Compound & Symmetry & System & Theory & Remark & Result \\
\hline
ZrCd2 & I4/mmm & -3% isotropic strain within the (001) plane & DFT (PBE) & doubtful & ΔE vs. the undeformed cell 11.14 meV per atom \\
2H-tungsten diselenide & - & -2.4% isotropic strain within the (0001) plane & PBE+D3(BJ) & - & ΔE vs. the undeformed cell 17.59 meV per atom; avg. in-plane stress (+ = tension) -6.170 GPa \\
RbK2Mn2F7 & I4/mmm & +0.5% isotropic strain within the (001) plane & vdW-DF & not the ground state & magnetization M 0.83 μB per atom \\
CuIn2Al3O8 & Cm & +0.8% biaxial strain in the (001) plane & DFT (PBE) & - & largest atomic spin magnetic moment 0.091 Bohr magnetons; ΔE vs. the undeformed cell 1.079 meV per atom; avg. in-plane stress (+ = tension) 1.912 GPa \\
Ta2NbN3 & P3 & - & MACE-MPA-0 (machine-learned potential) & - & enthalpy of formation -1.02 eV/atom \\
Sn2SbS2Br3 & Cmc21 & - & DFT (PBE) & doubtful: it includes the strain energy of another functional's geometry & enthalpy of formation -0.57 eV/atom \\
CdCoO2 & R-3m & -3.6% isotropic strain within the (11-20) plane & HSE06 hybrid DFT & - & magnetization M 0.75 μB per atom \\
AlMoCo4 & F-43m & - & PET-OMat-S (machine-learned potential) & without LO-TO splitting & highest optical phonon frequency at Γ 414 cm⁻¹ \\